Computed values

compound & space group & case & functional & binding energy of one added Li atom [eV] & voltage for one added Li atom [V] & volume that one added Li atom takes up [Å³] & change of the cell's net moment with one Li atom added [μB] \\
\hline
BaVF$_7$ & Pa-3 & Li$_{\mathrm{i}}$ defect & DFT-r2SCAN & 3.80 & 3.80 & 24.9 & 1 \\